Computed values

* SnGe2Sb2Te6 in Cm, Ga substituting for Ge (site 1 of 2), 1 in 6: rVV10 substitution energy -0.26 eV
* rhombohedral ordered In<sub>0.5</sub>Ga<sub>0.5</sub>S<sub>0.5</sub>Se<sub>0.5</sub> in No. 160, two-dimensional (2D) nanosheet, 3-layer: HSE06@PBE calculated smallest direct gap 1.634 eV